We ran PET-MAD-S 1.6 (machine-learned potential) on a neutral tantalum vacancy defect in TaNb2W4Mo [Pmmm, no. 47] (supercell size: 32 atoms, reference: pure elements) and found that its formation energy E_f is 3.00 eV.

We ran r2SCAN+SOC on a neutral tungsten vacancy defect in Ti2WIn [P4/mmm, no. 123] (supercell size: 32 atoms, reference: pure elements) and found that its formation energy E_f is 2.13 eV.

We ran DFT-r2SCAN on neutral lithium in an interstitial position in SrCuTeO6 [P312, no. 149] (supercell size: 27 atoms, reference: pure elements) and found that its formation energy E_f is -4.13 eV.

When a neutral arsenic vacancy defect in SnSi2As4 [P-42m, no. 111] (supercell size: 28 atoms, reference: pure elements) is calculated with SevenNet-l3i5 (machine-learned potential), the formation energy E_f is 0.94 eV.

When a neutral Pd-on-Rh antisite (site 2 of 3) in Y6Rh5Pd [Cmmm] (36-atom cell, from the pure elements) is calculated with DFT-PBEsol, the formation energy E_f is -0.14 eV.

When a neutral Ca vacancy (next to 6 Sn) in CaGaSn [P63/mmc] (36-atom cell, from the pure elements) is calculated with DFT-r2SCAN, the formation energy E_f is 2.31 eV.

When neutral carbon in an interstitial position in Y2ScZn [P4mm, no. 99] (supercell size: 32 atoms, reference: pure elements) is calculated with N12 (remark: doubtful: it includes the strain energy of another functional's geometry), the formation energy E_f is -0.61 eV.

We ran DFT-PBEsol on a neutral gallium vacancy defect (5-fold site) in Ba2Zn4Ga3Si [P-4m2, no. 115] (supercell size: 30 atoms, reference: pure elements) and found that its formation energy E_f is 1.59 eV.